Computed values

We ran r²SCAN on RhAl2O5 (Pnnm, no. 58) (remark: the magnetic order is undecided) and found that its site magnetic moment (max.) is 0.44 Bohr magnetons, its magnetization is 0.12 T and its lowest energy among non-FM spin configurations, referenced to FM is 0.0 meV per magnetic atom.